Simulation summary

Compound; Case; Method; Remark; Vacuum-level shift on going from the negatively to the positively polarised face [eV]
free-standing (001) slab of polar orthorhombic (Pca21) HfO₂ with 6 cation layers; polar axis ∥ c, 1×2 cell (52 Å²), F⁻ added on the (+) face and O→F substitution on the (−) face, 3 each per cell; PBEsol on r2SCAN+rVV10 geometries; "not checked against measurements; it may have no barrier to the lower form; only metastable"; -0.15
free-standing (011) slab of polar orthorhombic (Pca21) Hf₀.₅Zr₀.₅O₂ with 8 cation layers; polarized along c, alternating planes of hafnium and zirconium, 1 oxygen per 37 Å² of each face exchanged one-to-one for NH; r2SCAN+rVV10; "not checked against measurements; it may have no barrier to the lower form; sensitive to the arrangement of H; only metastable"; -1.13